crystal  symmetry  system  method  isotope effect (κL,pure − κL,nat)/κL,nat (PBEsol, 300 K) [%]
monoclinic LiCuO2  C2/m  temperature: 300  DFT (PBEsol)  1.0